Simulation summary

At the mBEEF level, AgCu2PS4 (space group Pmn21) (-1.6% biaxial strain in the (001) plane) shows a calculated smallest direct gap of 1.942 eV.
At the DFT-r2SCAN level, Zn2AlBiO6 (space group R3) (-1% biaxial strain in the (11-20) plane) shows a lowest optical phonon at the zone centre (negative if imaginary) of 128.4 cm⁻¹, a mean electronic relative permittivity of 4.904 and a long-wavelength refractive index (mean over directions) of 2.215.
According to DFT-PBEsol, Al8BaY3 (space group P3m1, trigonal) has a bulk modulus of 70 GPa.
At the DFT-HSE06 level, Cu3Ni (space group Pmm2, orthorhombic) (on the lattice of Cu3Al) shows a density of states within about 0.2 eV of the Fermi level of 0.300 states/eV per atom and a mean Fermi velocity of 6.898 10⁵ m/s.
At the DFT-r2SCAN level, Al4Cu2Pt (space group Cmmm, orthorhombic) shows a resistivity at 300 K of 9.0 μΩ cm.
At the SevenNet-l3i5 (machine-learned potential) level, GaGd3O (space group P-4m2, tetragonal) shows a shear modulus (Hill average) of 36.21 GPa, a Young's modulus (Hill average) of 94.42 GPa, a highest zone-centre vibration of the computed cell of 322.5 cm⁻¹, a Poisson's ratio (Hill average) of 0.304, a longitudinal speed of sound in a polycrystal of 3.854 km/s and a transverse speed of sound in a polycrystal of 2.045 km/s.
At the EAM (force field) level, AuPt2 (space group Fd-3m, cubic) shows a volume of 16.4 Å³ per atom.
At the BEEF-vdW level, InN3Sc2 (space group C2/m, monoclinic) shows a formation energy of -1.12 eV per atom.
At the MACE-MPA-0 (machine-learned potential) level, Mg2STe3Zn2 (space group Pmm2, orthorhombic) shows a shear modulus (Hill average) of 17.02 GPa, a Young's modulus (Hill average) of 44.92 GPa, a Poisson's ratio (Hill average) of 0.320, a longitudinal speed of sound in a polycrystal of 3.909 km/s, a transverse speed of sound in a polycrystal of 2.014 km/s and an elastic Debye temperature of 217.6 K.
According to vdW-DF2, Ag2CdGeS4 (space group I-4, tetragonal) has a volume of 26.3 Å³ per atom.
At the DFT (LDA) level, KPS (space group P21/m, monoclinic) shows a volume of 25.4 Å³ per atom.
According to DFT-r2SCAN, B2 NiMn (space group Pm-3m) (-1.6% uniaxial strain along [110]) has a lowest optical phonon at the zone centre (negative if imaginary) of 257.3 cm⁻¹.
At the r2SCAN+D3(BJ)-ATM level, thortveitite (scandium pyrosilicate) (space group C2/m, monoclinic) shows a static dielectric constant of 9.7.
According to WC, NbSi2Ta2Zr (space group Cm, monoclinic) has a density of states within about 0.2 eV of the Fermi level of 0.624 states/eV per atom.
At the r2SCAN+D3(BJ) level, Rb2CdGeSe4 (space group I-42m) shows a volume of 29.0 Å³ per atom.
According to DFT-PBEsol, CaMgTi2O6 (space group R3) has a volume of 11.0 Å³ per atom.